Formula	Space group	Theory	ΔEf [eV per atom]
TiSi3C3Sn	P3m1	DFT-PBE	0.34